{"compound": "amorphous Ga-Zn oxide (Ga:Zn = 1:2)", "system": "Ga atom (bonded to 4 O at 1.82 to 1.92 Å), defect-free, quenched sample 3", "method": "r2SCAN with semicore states", "remark": "such values missed their lab check; a learned potential made the glass", "⁷¹Ga quadrupole coupling C_Q (eQV_zz/h) [MHz]": 23.5}
{"compound": "amorphous Ga-Zn oxide (Ga:Zn = 2:1)", "system": "Ga atom (neighbours O at 1.84, 1.89 and 1.89 Å; H at 1.56 Å; nearest metal Zn at 3.15 Å; 1.56 Å from the defect) at an O vacancy holding two H (charge 0; as two H on metals; the missing O was bonded to 2 Ga and 1 Zn; nearest metals Ga at 2.0 Å, Zn at 2.0 Å, Ga at 2.3 Å, Ga at 3.2 Å and Ga at 3.2 Å)", "method": "LAK on r2SCAN geometries", "remark": "such values missed their lab check; a learned potential made the glass", "⁷¹Ga quadrupole coupling C_Q (eQV_zz/h) [MHz]": -19.3, "quadrupolar asymmetry": 0.56}
{"compound": "amorphous 1:3:2 indium-gallium-zinc oxide", "system": "Ga atom (bonded to 4 O at 1.84 to 1.88 Å), defect-free, quenched sample 6", "method": "r2SCAN with semicore states", "remark": "such values missed their lab check; a learned potential made the glass", "⁷¹Ga quadrupole coupling C_Q (eQV_zz/h) [MHz]": -11.9}
{"compound": "amorphous 1:1:4 indium-gallium-zinc oxide", "system": "Ga atom (neighbours O at 1.83, 1.84 and 1.86 Å; H at 1.65 Å; nearest metal Zn at 3.08 Å; 1.65 Å from the defect) at an O vacancy holding one H (charge +1; as H on metal; the missing O was bonded to 1 Ga and 2 Zn; nearest metals Ga at 1.8 Å, Zn at 2.1 Å, Zn at 2.8 Å, Zn at 3.2 Å and Zn at 3.3 Å)", "method": "HSE06 on r2SCAN geometries", "remark": "such values missed their lab check; a learned potential made the glass", "⁷¹Ga quadrupole coupling C_Q (eQV_zz/h) [MHz]": -5.9, "quadrupolar asymmetry": 0.36}
{"compound": "amorphous In-Ga oxide (In:Ga = 1:2)", "system": "Ga atom (bonded to 5 O at 1.90 to 1.99 Å), defect-free, quenched sample 6", "method": "r2SCAN with semicore states", "remark": "such values missed their lab check; a learned potential made the glass", "⁷¹Ga quadrupole coupling C_Q (eQV_zz/h) [MHz]": 20.6}
{"compound": "amorphous Ga-Zn-O with Ga:Zn = 1:5", "system": "Ga atom (neighbours O at 1.81, 1.86, 1.91, 2.07 and 2.15 Å; nearest metal Ga at 2.79 Å; 2.67 Å from the defect) at interstitial H (charge +1; as a hydroxyl; nearest metals Zn at 2.5 Å, Zn at 2.5 Å, Ga at 2.7 Å, Zn at 2.9 Å and Zn at 3.3 Å)", "method": "HSE06 on r2SCAN geometries", "remark": "such values missed their lab check; a learned potential made the glass", "⁷¹Ga quadrupole coupling C_Q (eQV_zz/h) [MHz]": 24.1, "quadrupolar asymmetry": 0.30}
{"compound": "Ga₂O₃ in the amorphous state", "system": "Ga atom (bonded to 4 O; 2.85 Å from the defect) at an O vacancy holding one H (charge +1; as H on metal; the missing O was bonded to 3 Ga; nearest metals Ga at 1.7 Å, Ga at 1.9 Å, Ga at 2.8 Å, Ga at 2.9 Å and Ga at 3.2 Å)", "method": "HSE06 on r2SCAN geometries", "remark": "such values missed their lab check; a learned potential made the glass", "⁷¹Ga quadrupole coupling C_Q (eQV_zz/h) [MHz]": 37.1}
{"compound": "amorphous Ga-Zn oxide (Ga:Zn = 5:1)", "system": "Ga atom (bonded to 4 O; 3.84 Å from the defect) at an O vacancy with one H 2.9 Å away (charge -1; as H on metal; the missing O was bonded to 3 Ga; the metals nearest to the vacant site are Ga at 1.5 Å, Ga at 1.6 Å, Ga at 2.1 Å, Ga at 3.1 Å and Ga at 3.5 Å)", "method": "LAK on r2SCAN geometries", "remark": "such values missed their lab check; a learned potential made the glass; metals trap two of the electrons", "⁷¹Ga quadrupole coupling C_Q (eQV_zz/h) [MHz]": -17.5}
{"compound": "amorphous In-Ga-O with In:Ga = 1:5", "system": "Ga atom (bonded to 4 O; 3.57 Å from the defect) at an O vacancy (charge 0; the missing O was bonded to 2 In and 2 Ga; nearest metals Ga at 1.0 Å, Ga at 2.2 Å, In at 2.2 Å, In at 2.8 Å and Ga at 3.2 Å)", "method": "DFT (r2SCAN)", "remark": "such values missed their lab check; a learned potential made the glass", "⁷¹Ga quadrupole coupling C_Q (eQV_zz/h) [MHz]": 20.8, "quadrupolar asymmetry": 0.81}
{"compound": "amorphous Ga-Zn oxide (Ga:Zn = 1:1)", "system": "Ga atom (neighbours O at 1.88, 1.88, 1.89 and 1.95 Å; nearest metal Zn at 3.02 Å; 2.27 Å from the defect) at an O vacancy (charge +2; the missing O was bonded to 1 Ga and 2 Zn; nearest metals Ga at 2.3 Å, Zn at 2.4 Å, Zn at 2.9 Å, Ga at 2.9 Å and Ga at 3.1 Å)", "method": "LAK on r2SCAN geometries", "remark": "such values missed their lab check; a learned potential made the glass", "⁷¹Ga quadrupole coupling C_Q (eQV_zz/h) [MHz]": 57.5, "quadrupolar asymmetry": 0.11}
{"compound": "amorphous 3:2:1 indium-gallium-zinc oxide", "system": "Ga atom (bonded to 4 O; 3.56 Å from the defect) at an O vacancy (charge +2; the missing O was bonded to 1 In, 1 Ga and 1 Zn; nearest metals Ga at 2.2 Å, In at 2.5 Å, Zn at 2.6 Å, In at 3.1 Å and Ga at 3.5 Å)", "method": "LAK on r2SCAN geometries", "remark": "such values missed their lab check; a learned potential made the glass; the sign means little, as η is near 1", "⁷¹Ga quadrupole coupling C_Q (eQV_zz/h) [MHz]": 20.6}
{"compound": "InGaZnO₄ in the amorphous state", "system": "Ga atom (bonded to 4 O; 3.51 Å from the defect) at an O vacancy with one H 4.2 Å away (charge -1; as H on metal; the missing O was bonded to 2 In, 1 Ga and 1 Zn; the metals nearest to the vacant site are In at 1.6 Å, In at 2.0 Å, Zn at 2.2 Å, Ga at 3.3 Å and Ga at 3.4 Å)", "method": "DFT (r2SCAN)", "remark": "such values missed their lab check; a learned potential made the glass; metals trap two of the electrons, and in HSE06 such forms are almost never as stable as charge +1", "⁷¹Ga quadrupole coupling C_Q (eQV_zz/h) [MHz]": -10.8, "quadrupolar asymmetry": 0.84}
{"compound": "amorphous In-Ga-O with In:Ga = 2:1", "system": "Ga atom (bonded to 4 O; 3.23 Å from the defect) at an O vacancy (charge +2; the missing O was bonded to 1 In and 2 Ga; nearest metals Ga at 2.1 Å, Ga at 2.2 Å, In at 2.3 Å, Ga at 3.2 Å and In at 3.5 Å)", "method": "DFT (r2SCAN)", "remark": "such values missed their lab check; a learned potential made the glass", "⁷¹Ga quadrupole coupling C_Q (eQV_zz/h) [MHz]": 18.1, "quadrupolar asymmetry": 0.47}
{"compound": "amorphous 2:1:3 indium-gallium-zinc oxide", "system": "Ga atom (bonded to 4 O; 2.71 Å from the defect) at interstitial H (charge -1; as H on metal; nearest metals In at 1.9 Å, In at 2.5 Å, In at 2.5 Å, Zn at 2.5 Å and Ga at 2.7 Å)", "method": "HSE06 on r2SCAN geometries", "remark": "such values missed their lab check; a learned potential made the glass; usually not the lowest form at this charge", "⁷¹Ga quadrupole coupling C_Q (eQV_zz/h) [MHz]": 17.6}
{"compound": "amorphous In-Ga-Zn oxide (In:Ga:Zn = 5:1:6)", "system": "Ga atom (bonded to 4 O; 3.85 Å from the defect) at interstitial H (charge -1; as H on metal; nearest metals In at 1.9 Å, In at 2.1 Å, Zn at 2.7 Å, Zn at 2.9 Å and In at 3.1 Å)", "method": "DFT (r2SCAN)", "remark": "such values missed their lab check; a learned potential made the glass; usually not the lowest form at this charge", "⁷¹Ga quadrupole coupling C_Q (eQV_zz/h) [MHz]": 12.0, "quadrupolar asymmetry": 0.82}
{"compound": "amorphous In-Ga oxide (In:Ga = 1:1)", "system": "Ga atom (bonded to 5 O and 1 H; to 4 O without the defect; 1.97 Å from the defect) at an O vacancy with one H 2.1 Å away (charge -1; as H on metal; the missing O was bonded to 3 Ga; the metals nearest to the vacant site are Ga at 1.7 Å, In at 1.7 Å, Ga at 2.7 Å, Ga at 3.3 Å and Ga at 3.4 Å)", "method": "HSE06 on r2SCAN geometries", "remark": "such values missed their lab check; a learned potential made the glass; metals trap two of the electrons, and in HSE06 such forms are almost never as stable as charge +1; includes a lasting rearrangement of the glass", "⁷¹Ga quadrupole coupling C_Q (eQV_zz/h) [MHz]": 7.6}
{"compound": "amorphous In-Ga-O with In:Ga = 3:1", "system": "Ga atom (bonded to 4 O; to 5 O without the defect; 3.69 Å from the defect) at interstitial H (charge -1; as H on metal; nearest metals In at 1.8 Å, Ga at 2.1 Å, In at 2.7 Å, In at 2.9 Å and In at 3.3 Å)", "method": "DFT (r2SCAN)", "remark": "such values missed their lab check; a learned potential made the glass; usually not the lowest form at this charge", "⁷¹Ga quadrupole coupling C_Q (eQV_zz/h) [MHz]": 16.6, "quadrupolar asymmetry": 0.81}
{"compound": "amorphous 2:3:1 indium-gallium-zinc oxide", "system": "Ga atom (bonded to 5 O; 3.97 Å from the defect) at an O vacancy (charge +2; the missing O was bonded to 4 In; nearest metals In at 2.0 Å, In at 2.3 Å, In at 2.3 Å, In at 2.4 Å and Ga at 3.8 Å)", "method": "HSE06 on r2SCAN geometries", "remark": "such values missed their lab check; a learned potential made the glass; includes a lasting rearrangement of the glass; the sign means little, as η is near 1", "⁷¹Ga quadrupole coupling C_Q (eQV_zz/h) [MHz]": -14.8}
{"compound": "amorphous In-Ga-Zn oxide (In:Ga:Zn = 1:3:6)", "system": "Ga atom (bonded to 5 O; 3.45 Å from the defect) at interstitial H (charge +1; as a hydroxyl; nearest metals Zn at 2.5 Å, Ga at 2.7 Å, In at 2.8 Å, Zn at 3.0 Å and Zn at 3.1 Å)", "method": "DFT (r2SCAN)", "remark": "such values missed their lab check; a learned potential made the glass", "⁷¹Ga quadrupole coupling C_Q (eQV_zz/h) [MHz]": -7.7, "quadrupolar asymmetry": 0.36}
{"compound": "amorphous In-Ga-Zn oxide (In:Ga:Zn = 10:1:1)", "system": "Ga atom (bonded to 4 O at 1.81 to 1.87 Å), defect-free, quenched sample 5", "method": "LAK on r2SCAN geometries", "remark": "such values missed their lab check; a learned potential made the glass", "⁷¹Ga quadrupole coupling C_Q (eQV_zz/h) [MHz]": -8.8}
{"compound": "amorphous 1:2:1 indium-gallium-zinc oxide", "system": "Ga atom (bonded to 3 O; to 4 O without the defect; 2.86 Å from the defect) at interstitial H (charge -1; as a hydroxyl; nearest metals Zn at 2.5 Å, Zn at 2.5 Å, Ga at 2.6 Å, Ga at 2.6 Å and Ga at 2.9 Å)", "method": "DFT (r2SCAN)", "remark": "such values missed their lab check; a learned potential made the glass; metals trap two of the electrons, and in HSE06 such forms are almost never as stable as charge +1; includes a lasting rearrangement of the glass; the sign means little, as η is near 1", "⁷¹Ga quadrupole coupling C_Q (eQV_zz/h) [MHz]": -16.2, "quadrupolar asymmetry": 0.90}
{"compound": "amorphous 1:4:1 indium-gallium-zinc oxide", "system": "Ga atom (neighbours O at 1.89, 1.94, 2.04 and 2.06 Å; H at 1.59 Å; nearest metal Ga at 3.06 Å; 1.59 Å from the defect) at an O vacancy holding one H (charge +1; as H on metal; the missing O was bonded to 1 In and 2 Ga; nearest metals Ga at 2.0 Å, In at 2.1 Å, Ga at 2.2 Å, Ga at 3.1 Å and In at 3.6 Å)", "method": "LAK on r2SCAN geometries", "remark": "such values missed their lab check; a learned potential made the glass", "⁷¹Ga quadrupole coupling C_Q (eQV_zz/h) [MHz]": -23.4, "quadrupolar asymmetry": 0.89}
{"compound": "amorphous 1:1:2 indium-gallium-zinc oxide", "system": "Ga atom (bonded to 4 O at 1.81 to 1.90 Å), defect-free, quenched sample 8", "method": "r2SCAN with semicore states", "remark": "such values missed their lab check; a learned potential made the glass", "⁷¹Ga quadrupole coupling C_Q (eQV_zz/h) [MHz]": -20.8}
{"compound": "amorphous In-Ga-Zn oxide (In:Ga:Zn = 4:1:1)", "system": "Ga atom (bonded to 4 O; 2.56 Å from the defect) at an O vacancy (charge 0; the missing O was bonded to 2 In and 1 Ga; nearest metals In at 1.3 Å, In at 1.9 Å, Ga at 2.6 Å, Zn at 3.1 Å and In at 3.9 Å)", "method": "DFT (r2SCAN)", "remark": "such values missed their lab check; a learned potential made the glass", "⁷¹Ga quadrupole coupling C_Q (eQV_zz/h) [MHz]": 28.2, "quadrupolar asymmetry": 0.52}